With r2SCAN, we obtain for TiCuZn [P4mm] (using the TiRhZn cell parameters) a ⟨ρλ⟩ (orientational average) of 11.44 10⁻¹⁶ Ω m², an in-plane ρλ product of 10.12 10⁻¹⁶ Ω m² and a ρλ along the c-axis of 15.45 10⁻¹⁶ Ω m².
Calculations on RhZn₂Ga [P4/mmm] with PBEsol yield a ⟨ρλ⟩ (orientational average) of 8.043 10⁻¹⁶ Ω m², an in-plane ρλ product of 8.085 10⁻¹⁶ Ω m², a ρλ along the c-axis of 7.960 10⁻¹⁶ Ω m², a Poisson's ratio from the Hill-averaged bulk and shear moduli of 0.345, a polycrystalline P-wave velocity of 4.909 km/s and an isotropic aggregate VS of 2.386 km/s.
With PBEsol, we obtain for AgYPd2 [P4/mmm] a ⟨ρλ⟩ (orientational average) of 17.38 10⁻¹⁶ Ω m², an in-plane ρλ product of 16.60 10⁻¹⁶ Ω m², a ρλ along the c-axis of 19.18 10⁻¹⁶ Ω m² and a Poisson's ratio from the Hill-averaged bulk and shear moduli of 0.358.
With PBEsol, we obtain for MgLa₂Y [P4mm] a ⟨ρλ⟩ (orientational average) of 14.27 10⁻¹⁶ Ω m², an in-plane ρλ product of 12.76 10⁻¹⁶ Ω m², a ρλ along the c-axis of 18.71 10⁻¹⁶ Ω m², a Poisson's ratio from the Hill-averaged bulk and shear moduli of 0.240, a polycrystalline P-wave velocity of 3.419 km/s and an isotropic aggregate VS of 2.000 km/s.
With PBEsol, we obtain for MgSc₂Ni [P4/mmm] a ⟨ρλ⟩ (orientational average) of 12.19 10⁻¹⁶ Ω m², an in-plane ρλ product of 11.87 10⁻¹⁶ Ω m², a ρλ along the c-axis of 12.86 10⁻¹⁶ Ω m², a Poisson's ratio from the Hill-averaged bulk and shear moduli of 0.296, a polycrystalline P-wave velocity of 5.295 km/s and an isotropic aggregate VS of 2.849 km/s.
With PBEsol, we obtain for LaHfN₂ [R3̄m] a ⟨ρλ⟩ (orientational average) of 13.40 10⁻¹⁶ Ω m², an in-plane ρλ product of 12.55 10⁻¹⁶ Ω m², a ρλ along the c-axis of 15.48 10⁻¹⁶ Ω m², a Poisson's ratio from the Hill-averaged bulk and shear moduli of 0.236, a polycrystalline P-wave velocity of 5.979 km/s and an isotropic aggregate VS of 3.513 km/s.
With PBEsol, we obtain for ScAl₂Si [I4/mmm] a ⟨ρλ⟩ (orientational average) of 13.82 10⁻¹⁶ Ω m², an in-plane ρλ product of 13.84 10⁻¹⁶ Ω m², a ρλ along the c-axis of 13.77 10⁻¹⁶ Ω m², a Poisson's ratio from the Hill-averaged bulk and shear moduli of 0.196, a polycrystalline P-wave velocity of 7.794 km/s and an isotropic aggregate VS of 4.792 km/s.
Calculations on Sc₂AgC [R3̄m] with PBEsol yield a ⟨ρλ⟩ (orientational average) of 11.45 10⁻¹⁶ Ω m², an in-plane ρλ product of 10.15 10⁻¹⁶ Ω m², a ρλ along the c-axis of 15.38 10⁻¹⁶ Ω m², a Poisson's ratio from the Hill-averaged bulk and shear moduli of 0.310, a polycrystalline P-wave velocity of 5.316 km/s and an isotropic aggregate VS of 2.788 km/s.
Calculations on BaZn₂Ni [R3̄m] with PBEsol yield a ⟨ρλ⟩ (orientational average) of 13.36 10⁻¹⁶ Ω m², an in-plane ρλ product of 10.67 10⁻¹⁶ Ω m², a ρλ along the c-axis of 27.05 10⁻¹⁶ Ω m², a Poisson's ratio from the Hill-averaged bulk and shear moduli of 0.352, a polycrystalline P-wave velocity of 3.536 km/s and an isotropic aggregate VS of 1.690 km/s.
Calculations on Ca₂LaLu [P4mm] with PBEsol yield a ⟨ρλ⟩ (orientational average) of 26.52 10⁻¹⁶ Ω m², an in-plane ρλ product of 27.39 10⁻¹⁶ Ω m², a ρλ along the c-axis of 24.92 10⁻¹⁶ Ω m², a Poisson's ratio from the Hill-averaged bulk and shear moduli of 0.258, a polycrystalline P-wave velocity of 3.095 km/s and an isotropic aggregate VS of 1.769 km/s.
With PBEsol, we obtain for Ti₂InZn [P4/mmm] a ⟨ρλ⟩ (orientational average) of 11.71 10⁻¹⁶ Ω m², an in-plane ρλ product of 9.037 10⁻¹⁶ Ω m², a ρλ along the c-axis of 28.75 10⁻¹⁶ Ω m², a Poisson's ratio from the Hill-averaged bulk and shear moduli of 0.294, a polycrystalline P-wave velocity of 5.234 km/s and an isotropic aggregate VS of 2.828 km/s.
With PBEsol, we obtain for ZrHf2Mo [P4/mmm] a ⟨ρλ⟩ (orientational average) of 6.523 10⁻¹⁶ Ω m², an in-plane ρλ product of 5.342 10⁻¹⁶ Ω m², a ρλ along the c-axis of 11.69 10⁻¹⁶ Ω m², a Poisson's ratio from the Hill-averaged bulk and shear moduli of 0.360, a polycrystalline P-wave velocity of 3.896 km/s and an isotropic aggregate VS of 1.822 km/s.
With PBEsol, we obtain for TaAgAl [I4mm] a ⟨ρλ⟩ (orientational average) of 14.65 10⁻¹⁶ Ω m², an in-plane ρλ product of 14.80 10⁻¹⁶ Ω m², a ρλ along the c-axis of 14.36 10⁻¹⁶ Ω m², a Poisson's ratio from the Hill-averaged bulk and shear moduli of 0.332, a polycrystalline P-wave velocity of 4.603 km/s and an isotropic aggregate VS of 2.308 km/s.
With PBEsol, we obtain for TaAuCu [P6̄m2] a ⟨ρλ⟩ (orientational average) of 14.50 10⁻¹⁶ Ω m², an in-plane ρλ product of 28.17 10⁻¹⁶ Ω m², a ρλ along the c-axis of 7.356 10⁻¹⁶ Ω m², a Poisson's ratio from the Hill-averaged bulk and shear moduli of 0.326, a polycrystalline P-wave velocity of 4.430 km/s and an isotropic aggregate VS of 2.249 km/s.
With PBEsol, we obtain for AgNiZn₂ [P4/mmm] a ⟨ρλ⟩ (orientational average) of 7.683 10⁻¹⁶ Ω m², an in-plane ρλ product of 8.148 10⁻¹⁶ Ω m², a ρλ along the c-axis of 6.894 10⁻¹⁶ Ω m², a Poisson's ratio from the Hill-averaged bulk and shear moduli of 0.366, a polycrystalline P-wave velocity of 4.589 km/s and an isotropic aggregate VS of 2.108 km/s.
Calculations on ordered Mg₀.₅Zn₀.₅Y [P4/mmm] with PBEsol yield a ⟨ρλ⟩ (orientational average) of 16.72 10⁻¹⁶ Ω m², an in-plane ρλ product of 21.85 10⁻¹⁶ Ω m², a ρλ along the c-axis of 11.38 10⁻¹⁶ Ω m², a Poisson's ratio from the Hill-averaged bulk and shear moduli of 0.267, a polycrystalline P-wave velocity of 4.385 km/s and an isotropic aggregate VS of 2.473 km/s.
Calculations on HfZrN [P3m1] with PBEsol yield a ⟨ρλ⟩ (orientational average) of 9.946 10⁻¹⁶ Ω m², an in-plane ρλ product of 10.72 10⁻¹⁶ Ω m², a ρλ along the c-axis of 8.694 10⁻¹⁶ Ω m², a Poisson's ratio from the Hill-averaged bulk and shear moduli of 0.340, a polycrystalline P-wave velocity of 4.986 km/s and an isotropic aggregate VS of 2.457 km/s.
Calculations on BaCaGa [I4mm] with PBEsol yield a ⟨ρλ⟩ (orientational average) of 20.06 10⁻¹⁶ Ω m², an in-plane ρλ product of 17.07 10⁻¹⁶ Ω m², a ρλ along the c-axis of 30.87 10⁻¹⁶ Ω m², a Poisson's ratio from the Hill-averaged bulk and shear moduli of 0.242, a polycrystalline P-wave velocity of 3.162 km/s and an isotropic aggregate VS of 1.846 km/s.
With PBEsol, we obtain for HfZrAg [I4mm] a ⟨ρλ⟩ (orientational average) of 17.56 10⁻¹⁶ Ω m², an in-plane ρλ product of 19.15 10⁻¹⁶ Ω m², a ρλ along the c-axis of 15.05 10⁻¹⁶ Ω m², a Poisson's ratio from the Hill-averaged bulk and shear moduli of 0.317, a polycrystalline P-wave velocity of 4.229 km/s and an isotropic aggregate VS of 2.188 km/s.
With PBEsol, we obtain for Zr₂VIn [P4/mmm] a ⟨ρλ⟩ (orientational average) of 11.40 10⁻¹⁶ Ω m², an in-plane ρλ product of 8.486 10⁻¹⁶ Ω m², a ρλ along the c-axis of 36.33 10⁻¹⁶ Ω m², a Poisson's ratio from the Hill-averaged bulk and shear moduli of 0.354, a polycrystalline P-wave velocity of 4.689 km/s and an isotropic aggregate VS of 2.228 km/s.
Calculations on WNb2Al [P4/mmm] with PBEsol yield a ⟨ρλ⟩ (orientational average) of 12.24 10⁻¹⁶ Ω m², an in-plane ρλ product of 11.12 10⁻¹⁶ Ω m², a ρλ along the c-axis of 15.32 10⁻¹⁶ Ω m², a Poisson's ratio from the Hill-averaged bulk and shear moduli of 0.325, a polycrystalline P-wave velocity of 5.423 km/s and an isotropic aggregate VS of 2.762 km/s.
Calculations on TiPtRu₂ [P4/mmm] with SOGGA yield a ⟨ρλ⟩ (orientational average) of 5.889 10⁻¹⁶ Ω m², an in-plane ρλ product of 5.683 10⁻¹⁶ Ω m², a ρλ along the c-axis of 6.349 10⁻¹⁶ Ω m², a Poisson's ratio from the Hill-averaged bulk and shear moduli of 0.276, a polycrystalline P-wave velocity of 6.062 km/s and an isotropic aggregate VS of 3.373 km/s.
Calculations on ScZrLiZn [P4mm] with PBEsol yield a ⟨ρλ⟩ (orientational average) of 26.05 10⁻¹⁶ Ω m², an in-plane ρλ product of 28.02 10⁻¹⁶ Ω m², a ρλ along the c-axis of 22.85 10⁻¹⁶ Ω m² and a Poisson's ratio from the Hill-averaged bulk and shear moduli of 0.342.
With PBEsol, we obtain for BaPdAgCd [R3m] a ⟨ρλ⟩ (orientational average) of 16.66 10⁻¹⁶ Ω m², an in-plane ρλ product of 13.64 10⁻¹⁶ Ω m², a ρλ along the c-axis of 29.83 10⁻¹⁶ Ω m², a Poisson's ratio from the Hill-averaged bulk and shear moduli of 0.311, a polycrystalline P-wave velocity of 3.130 km/s and an isotropic aggregate VS of 1.638 km/s.
With PBEsol, we obtain for TiNbMoZn [P4mm] a ⟨ρλ⟩ (orientational average) of 10.24 10⁻¹⁶ Ω m², an in-plane ρλ product of 9.902 10⁻¹⁶ Ω m², a ρλ along the c-axis of 11.01 10⁻¹⁶ Ω m², a Poisson's ratio from the Hill-averaged bulk and shear moduli of 0.351, a polycrystalline P-wave velocity of 5.457 km/s and an isotropic aggregate VS of 2.617 km/s.
Calculations on TaCu₂ [P6/mmm] with PBEsol yield a ⟨ρλ⟩ (orientational average) of 14.42 10⁻¹⁶ Ω m², an in-plane ρλ product of 28.46 10⁻¹⁶ Ω m², a ρλ along the c-axis of 7.256 10⁻¹⁶ Ω m², a Poisson's ratio from the Hill-averaged bulk and shear moduli of 0.301, a polycrystalline P-wave velocity of 4.959 km/s and an isotropic aggregate VS of 2.646 km/s.
Calculations on HfZrMoZn [P4mm] with PBEsol yield a ⟨ρλ⟩ (orientational average) of 9.118 10⁻¹⁶ Ω m², an in-plane ρλ product of 8.173 10⁻¹⁶ Ω m², a ρλ along the c-axis of 11.86 10⁻¹⁶ Ω m², a Poisson's ratio from the Hill-averaged bulk and shear moduli of 0.350, a polycrystalline P-wave velocity of 4.362 km/s and an isotropic aggregate VS of 2.096 km/s.
With PBEsol, we obtain for ScNi₂Al [P4/mmm] a ⟨ρλ⟩ (orientational average) of 8.310 10⁻¹⁶ Ω m², an in-plane ρλ product of 8.946 10⁻¹⁶ Ω m², a ρλ along the c-axis of 7.274 10⁻¹⁶ Ω m², a Poisson's ratio from the Hill-averaged bulk and shear moduli of 0.349, a polycrystalline P-wave velocity of 5.878 km/s and an isotropic aggregate VS of 2.827 km/s.
Calculations on W₂IrCu [I4/mmm] with PBEsol yield a ⟨ρλ⟩ (orientational average) of 7.556 10⁻¹⁶ Ω m², an in-plane ρλ product of 6.216 10⁻¹⁶ Ω m², a ρλ along the c-axis of 13.28 10⁻¹⁶ Ω m² and a Poisson's ratio from the Hill-averaged bulk and shear moduli of 0.368.
Calculations on Ba₂MgPd [R3m] with PBEsol yield a ⟨ρλ⟩ (orientational average) of 33.75 10⁻¹⁶ Ω m², an in-plane ρλ product of 31.06 10⁻¹⁶ Ω m², a ρλ along the c-axis of 40.84 10⁻¹⁶ Ω m², a Poisson's ratio from the Hill-averaged bulk and shear moduli of 0.364, a polycrystalline P-wave velocity of 2.312 km/s and an isotropic aggregate VS of 1.069 km/s.
Calculations on Y2AsTe [R-3m] with PBEsol yield a ⟨ρλ⟩ (orientational average) of 19.56 10⁻¹⁶ Ω m², an in-plane ρλ product of 16.29 10⁻¹⁶ Ω m², a ρλ along the c-axis of 32.68 10⁻¹⁶ Ω m², a Poisson's ratio from the Hill-averaged bulk and shear moduli of 0.246, a polycrystalline P-wave velocity of 4.703 km/s and an isotropic aggregate VS of 2.728 km/s.
With PBEsol, we obtain for LaYS₂ [R3m] a ⟨ρλ⟩ (orientational average) of 36.78 10⁻¹⁶ Ω m², an in-plane ρλ product of 31.48 10⁻¹⁶ Ω m², a ρλ along the c-axis of 55.43 10⁻¹⁶ Ω m², a Poisson's ratio from the Hill-averaged bulk and shear moduli of 0.264, a polycrystalline P-wave velocity of 5.414 km/s and an isotropic aggregate VS of 3.066 km/s.